| compound | system | functional | E_ads (H₂O, metal/metalloid ion site) [eV] | E_ads (CO, metal/metalloid ion site) [eV] | adsorption energy difference (CO minus H₂O) at a metal or metalloid cation site [eV] |
|---|---|---|---|---|---|
| ferberite (WFeO₄) | (010) facet | DFT (r2SCAN) | -0.89 | -0.70 | 0.19 |